{"compound": "zinc-blende Sn0.5Ge0.5", "method": "MACE-MPA-0 (machine-learned potential)", "volume [A^3/atom]": 28.5}
{"compound": "HfZr3O8", "space_group": "P-42m", "method": "GGA-PBE", "a-axis length [angstrom]": 5.114, "c [angstrom]": 5.272, "volumetric mass density [g/cm³]": 6.986, "average nearest-neighbor distance ⟨dNN⟩ [angstrom]": 2.076}
{"compound": "tetragonal BTO", "space_group": "P4mm, #99", "system": "under biaxial strain of -0.75% in the (001) plane", "method": "GGA-PBE", "relative change in the (001) interplanar spacing [%]": 1.516}
{"compound": "zirconium molybdenum tungsten nitride (Zr3Mo2WN6)", "space_group": "P3m1, #156", "method": "GGA-PBEsol", "E_form [eV per atom]": -0.97}
{"compound": "barium titanium tantalum oxide (Ba2TiTaO6)", "space_group": "P4/mmm, #123", "system": "applied [100]–[001] shear of +2.25%", "method": "GGA-PBE", "average nearest-neighbor distance ⟨dNN⟩ [angstrom]": 2.178, "shortest bond length from Ta to its first coordination sphere [angstrom]": 2.015, "maximum distance from Ta to its first-shell neighbors [angstrom]": 2.037}
{"compound": "Ni7Al2Ge2", "space_group": "P-6m2", "method": "r²SCAN", "computed band-gap energy [eV]": 0.00}
{"compound": "WNbSe4", "space_group": "P-6m2", "method": "DFT-LDA", "remark": "doubtful: it includes the strain energy of another functional's geometry", "E_form [eV per atom]": -0.73}
{"compound": "strontium titanium bismuth oxide (Sr2TiBiO6)", "space_group": "P4/mmm, #123", "system": "at the lattice parameters of Sr2TiNbO6", "method": "GGA-PBEsol", "electronic density of states near the Fermi level (within about 0.2 eV) [states/eV per atom]": 0.082}
{"compound": "gallium aluminum phosphide (GaAl2P3)", "space_group": "Cc, #9", "system": "under biaxial strain of +1.2% in the (010) plane", "method": "GGA-PBE", "hole effective mass (harmonic mean over directions) [m_0]": 0.298, "elastic strain energy [meV/atom]": 3.106, "mean in-plane normal stress in the tension-positive convention [GPa]": 2.021}
{"compound": "SrCu2Ga intermetallic", "space_group": "R-3m, #166", "system": "-0.5% [0001] uniaxial strain", "method": "r²SCAN", "electronic density of states near the Fermi level (within about 0.2 eV) [states/eV per atom]": 0.449, "Fermi velocity averaged over the Fermi surface [10⁵ m/s]": 6.522, "elastic strain energy [meV/atom]": 0.320, "axial stress under uniaxial loading (tensile positive) [GPa]": -0.469}
{"compound": "Y4CdAs4S", "space_group": "R3m, #160", "system": "+1% [0001] uniaxial strain", "method": "GGA-PBE", "a-axis length [angstrom]": 4.499, "c [angstrom]": 55.83, "volumetric mass density [g/cm³]": 4.071, "average nearest-neighbor distance ⟨dNN⟩ [angstrom]": 2.720, "shortest bond length from Cd to its first coordination sphere [angstrom]": 2.617, "maximum distance from Cd to its first-shell neighbors [angstrom]": 2.750}
{"compound": "tantalum silicide (TaSi)", "space_group": "Cmmm, #65", "method": "r²SCAN", "volume [A^3/atom]": 15.6}
{"compound": "gamma-silicon nitride", "space_group": "Fd-3m, #227", "system": "under biaxial strain of +1% in the (001) plane", "method": "GGA-PBEsol", "computed band-gap energy [eV]": 3.11, "experiment": "unstrained Si3N4 (c (cubic), Fd-3m): band gap = 4.8 eV"}
{"compound": "potassium rubidium lead oxide (KRbPb2O3)", "space_group": "R-3m, #166", "method": "MS2", "computed smallest valence-to-conduction band gap at the same k-point [eV]": 1.431}
{"compound": "Nb3ReS4Se4", "space_group": "P3m1", "system": "-2% biaxial strain in the (0001) plane", "method": "rev-vdW-DF2", "electronic density of states near the Fermi level (within about 0.4 eV) [states/eV per atom]": 0.689}
{"compound": "hcp palladium", "method": "GGA-PBE", "compression modulus [GPa]": 166, "experiment": "Pd (fcc, Fm-3m): bulk modulus = 189 GPa (293 K, adiabatic)"}
{"compound": "L10 FeNi", "space_group": "P4/mmm, #123", "method": "EAM (force field)", "lowest optical phonon frequency at Γ (imaginary shown as negative) [cm-1]": 376.4}
{"compound": "PdTa2S5Se", "system": "2D slab, uniaxially strained by +1% along a shortest lattice vector", "method": "PW91", "electronic density of states near the Fermi level (within about 0.2 eV) [states/eV per atom]": 0.160}
{"compound": "cubic STO", "system": "pressure: 4 GPa", "method": "GGA-PBE", "lowest optical phonon frequency at Γ (imaginary shown as negative) [cm-1]": -75.35, "average ε∞": 6.289, "isotropically averaged refractive index n(λ → ∞)": 2.508, "optical birefringence (extraordinary minus ordinary)": 0.000, "experiment": "SrTiO3 (Pm-3m) at ambient pressure: electronic permittivity = 6.2 (from n squared), refractive index = 2.4028 (at 600 nm); SrTiO3 (phase not stated) at ambient pressure: size of the birefringence = 0.001 (single crystal, 99% 18O-substituted, ferroelectric, approximate low-temperature maximum, zero field, rotating analyzer)"}
{"compound": "thortveitite-type indium germanate", "system": "+2% [010] uniaxial strain", "method": "GGA-PBEsol", "maximum distance from In to its first-shell neighbors [angstrom]": 2.207, "⟨ε⊥⟩ [%]": -0.688}
{"compound": "WSSe", "system": "2D slab, biaxial strain ε∥ = -0.8%", "method": "GFN1-xTB (tight binding)", "elastic strain energy [meV/atom]": 1.611, "average in-plane stress (tensile positive) [N/m]": -1.080}
{"compound": "HfZrGe2O8", "space_group": "I-4", "system": "+2% biaxial strain in the (001) plane", "method": "GGA-PBE", "electron effective mass [m_0]": 0.83}
{"compound": "TiTaAl6 intermetallic", "space_group": "P4/mmm, #123", "system": "under biaxial strain of +0.5% in the (001) plane", "method": "EAM (force field)", "volume [A^3/atom]": 16.8}
{"compound": "InN", "space_group": "P-6m2", "system": "at 3 GPa", "method": "GFN1-xTB (tight binding)", "shear modulus (VRH average) [GPa]": 27.16, "E_VRH [GPa]": 75.88, "ΔH relative to the wurtzite (B4) phase [meV/atom]": 347.4}